Calculated properties

* (11-20)-cut slab of B4 (wurtzite, P63mc) AlN with 10 cationic layers and vacuum on both sides, HF adsorbed on both faces, 1 per 27 Å² on each: r²SCAN+rVV10 (remark: not checked against measurements) surface stress along the 4.97 Å cell edge (tensile positive) -0.80 N/m, surface stress f⊥ (perpendicular to the 4.97 Å cell edge, positive for tension) -1.48 N/m, absolute shear surface stress along the 4.97 Å lattice vector 0.01 N/m